According to scalar-relativistic PBE0, a two-atom system of uncharged Au and Bi in free space (lowest-energy electronic solution found, vs. two non-interacting atoms) (remark: not checked against measurements; lacks spin-orbit coupling, which matters here) has an E_int at R = 1.2 Å of 171.9 eV, an E_int at R = 1.3 Å of 112.2 eV, an E_int at R = 1.4 Å of 72.41 eV, an E_int at R = 1.5 Å of 46.16 eV, an E_int at R = 1.6 Å of 29.01 eV and an E_int at R = 1.8 Å of 10.41 eV.
At the scalar-relativistic LDA level, an isolated pair of neutral Na and Sn atoms (lowest electronic state found, relative to the separate atoms) (remark: not checked against measurements) shows an E_int at R = 0.6 Å of 602.2 eV, an E_int at R = 0.7 Å of 367.9 eV, an E_int at R = 0.8 Å of 236.3 eV, an E_int at R = 0.9 Å of 151.2 eV, an E_int at R = 1 Å of 95.04 eV and an E_int at R = 1.1 Å of 60.28 eV.
At the scalar-relativistic CCSD(T) level, a two-atom system of uncharged Ni and Re in free space (lowest-energy electronic solution found, vs. two non-interacting atoms) (remark: not checked against measurements; lacks spin-orbit coupling, which matters here) shows an E_int at R = 1.1 Å of 84.76 eV, an E_int at R = 1.2 Å of 51.12 eV, an E_int at R = 1.3 Å of 30.89 eV, an E_int at R = 1.4 Å of 18.64 eV, an E_int at R = 1.5 Å of 10.89 eV and an E_int at R = 1.6 Å of 6.072 eV.
At the scalar-relativistic Hartree-Fock level, an isolated pair of neutral Ga and Kr atoms (lowest electronic state found, relative to the separate atoms) (remark: not checked against measurements) shows an E_int at R = 1.2 Å of 60.21 eV, an E_int at R = 1.3 Å of 41.67 eV, an E_int at R = 1.4 Å of 29.06 eV, an E_int at R = 1.5 Å of 20.42 eV, an E_int at R = 1.6 Å of 14.48 eV and an E_int at R = 1.8 Å of 7.529 eV.
At the scalar-relativistic PBE0 level, an isolated pair of neutral Ca and Ta atoms (lowest electronic state found, relative to the separate atoms) (remark: not checked against measurements) shows an E_int at R = 0.7 Å of 611.8 eV, an E_int at R = 0.8 Å of 366.0 eV and an E_int at R = 0.9 Å of 224.1 eV.
At the scalar-relativistic CCSD(T) level, a two-atom system of uncharged Sb and Ba in free space (lowest-energy electronic solution found, vs. two non-interacting atoms) (remark: not checked against measurements) shows an E_int at R = 1.6 Å of 37.58 eV, an E_int at R = 1.8 Å of 18.29 eV, an E_int at R = 2 Å of 8.690 eV, an E_int at R = 2.2 Å of 3.484 eV, an E_int at R = 2.4 Å of 0.861 eV and an E_int at R = 2.6 Å of -0.339 eV.
According to scalar-relativistic r2SCAN, a two-atom system of uncharged Sn and Re in free space (lowest-energy electronic solution found, vs. two non-interacting atoms) (remark: not checked against measurements) has an E_int at R = 0.9 Å of 454.6 eV and an E_int at R = 1 Å of 287.2 eV.
At the scalar-relativistic CCSD(T) level, an isolated pair of neutral Ga and Rh atoms (lowest electronic state found, relative to the separate atoms) (remark: not checked against measurements) shows an E_int at R = 1.4 Å of 20.41 eV, an E_int at R = 1.5 Å of 11.23 eV, an E_int at R = 1.6 Å of 5.455 eV, an E_int at R = 1.8 Å of -0.356 eV and an E_int at R = 2 Å of -2.347 eV.
At the scalar-relativistic CCSD(T) level, a two-atom system of uncharged V and In in free space (lowest-energy electronic solution found, vs. two non-interacting atoms) (remark: not checked against measurements) shows an E_int at R = 0.3 Å of 7406.1 eV, an E_int at R = 0.35 Å of 4986.1 eV, an E_int at R = 0.4 Å of 3488.3 eV, an E_int at R = 0.45 Å of 2520.5 eV, an E_int at R = 0.5 Å of 1872.8 eV and an E_int at R = 0.6 Å of 1037.8 eV.
According to scalar-relativistic MP2, the Al + Al system (two neutral atoms in free space) (lowest-energy electronic solution found, vs. two non-interacting atoms) (remark: not checked against measurements) has an E_int at R = 0.8 Å of 105.5 eV, an E_int at R = 0.9 Å of 68.63 eV, an E_int at R = 1 Å of 46.92 eV, an E_int at R = 1.1 Å of 33.34 eV, an E_int at R = 1.2 Å of 24.29 eV and an E_int at R = 1.3 Å of 17.72 eV.
According to scalar-relativistic r2SCAN, a two-atom system of uncharged Sc and Sn in free space (lowest-energy electronic solution found, vs. two non-interacting atoms) (remark: not checked against measurements) has an E_int at R = 2 Å of 1.358 eV, an E_int at R = 2.2 Å of -0.487 eV and an E_int at R = 2.4 Å of -1.463 eV.
According to scalar-relativistic Hartree-Fock, a two-atom system of uncharged Li and Pd in free space (lowest-energy electronic solution found, vs. two non-interacting atoms) (remark: not checked against measurements) has an E_int at R = 0.35 Å of 820.3 eV, an E_int at R = 0.4 Å of 574.1 eV, an E_int at R = 0.45 Å of 411.0 eV, an E_int at R = 0.5 Å of 301.0 eV, an E_int at R = 0.6 Å of 171.6 eV and an E_int at R = 0.7 Å of 103.5 eV.
According to scalar-relativistic CCSD(T), a two-atom system of uncharged Mg and Mo in free space (lowest-energy electronic solution found, vs. two non-interacting atoms) (remark: not checked against measurements) has an E_int at R = 0.25 Å of 5799.7 eV, an E_int at R = 0.3 Å of 3776.8 eV, an E_int at R = 0.35 Å of 2594.2 eV, an E_int at R = 0.4 Å of 1863.3 eV, an E_int at R = 0.45 Å of 1372.1 eV and an E_int at R = 0.5 Å of 1007.7 eV.
According to scalar-relativistic CCSD(T), a two-atom system of uncharged Tc and La in free space (lowest-energy electronic solution found, vs. two non-interacting atoms) (remark: not checked against measurements) has an E_int at R = 1.5 Å of 19.19 eV, an E_int at R = 1.6 Å of 9.437 eV, an E_int at R = 1.8 Å of -0.080 eV and an E_int at R = 2 Å of -2.833 eV.
According to scalar-relativistic LDA, a two-atom system of uncharged Al and Tl in free space (lowest-energy electronic solution found, vs. two non-interacting atoms) (remark: not checked against measurements) has an E_int at R = 0.6 Å of 863.9 eV, an E_int at R = 0.7 Å of 517.7 eV, an E_int at R = 0.8 Å of 325.2 eV and an E_int at R = 0.9 Å of 206.3 eV.
According to scalar-relativistic MP2, a two-atom system of uncharged Cu and Rh in free space (lowest-energy electronic solution found, vs. two non-interacting atoms) (remark: not checked against measurements; less sure, as one determinant describes the pair poorly) has an E_int at R = 0.5 Å of 2023.5 eV.